Simulation summary

* monoclinic V₃MoRu in No. 12: DFT (r2SCAN) plasma energy 5.19 eV, r.m.s. Fermi speed 5.05 ×10⁵ m/s, electrical resistivity times electron MFP 9.94 ×10⁻¹⁶ Ω m², min. plasma freq. 5.01 eV, plasma frequency along the direction where it is highest 5.30 eV, resistivity × MFP along the best axis 9.59 ×10⁻¹⁶ Ω m²